1. ZrFeRhGa (space group F-43m): BLYP elastic constant C44 67.14 GPa, Poisson's ratio (Hill average) 0.312, longitudinal speed of sound in a polycrystal 5.385 km/s, transverse speed of sound in a polycrystal 2.817 km/s, elastic Debye temperature 375.9 K
2. Nb2AlN (space group P63/mmc): r2SCAN+rVV10 volume 14 Å³/atom
3. MoZnAl2 (space group I4/mmm): BEEF-vdW density of states within about 0.2 eV of the Fermi level 0.094 states/eV per atom, Drude plasma energy (mean over directions) 2.001 eV, Drude plasma energy (in the basal plane) 1.962 eV, resistivity times mean free path, ρλ (mean over directions) 63.69 10⁻¹⁶ Ω m², resistivity times mean free path, ρλ (in the basal plane) 64.33 10⁻¹⁶ Ω m², resistivity times mean free path, ρλ (along c) 62.44 10⁻¹⁶ Ω m²
4. Zn3Si (space group Pmmm), on the lattice of Cu3Si: r2SCAN-L density of states within about 0.2 eV of the Fermi level 0.259 states/eV per atom, mean Fermi velocity 13.72 10⁵ m/s
5. GaTaO4 (space group Cmmm), +1% uniaxial strain along [010]: DFT-LDA energy relative to the unstrained cell 0.820 meV/atom, uniaxial stress, positive in tension 2.454 GPa
6. CuRh3 (space group P4/mmm): PET-OMat-S (machine-learned potential) lowest optical phonon at the zone centre (negative if imaginary) 125.6 cm⁻¹
7. LuInOSe2 (space group P4/nmm): AM05 volume 20 Å³/atom
8. Nb2CuCS2 (space group P3m1): r2SCAN meta-GGA formation energy -0.9 eV/atom
9. In2Ga5Sb7 (space group R3m): GGA-PBEsol (remark: without LO-TO splitting) highest zone-center phonon frequency 213 cm-1
10. MoCo4Al3 (space group P4/mmm): mTASK net magnetic moment 0.4 μB/atom
11. Ta2VB4 (space group Immm): RPA@r2SCAN formation energy -0.8 eV/atom
12. InGaTeS2 (space group Cmc21): HSE06+D3(BJ) bulk modulus 42 GPa
13. Lu2InS (space group R-3m): optB88-vdW calculated band gap 0.0 eV
14. ordered PbSe0.6Te0.4 (space group Immm), at 2 GPa: r2SCAN meta-GGA volume 30 Å³/atom
15. BaSrCa2As2O (space group I4mm): MS2 volume 26 Å³/atom
16. Y2TiAl9 (space group P-3m1): HSE06 hybrid DFT calculated band gap 0.0 eV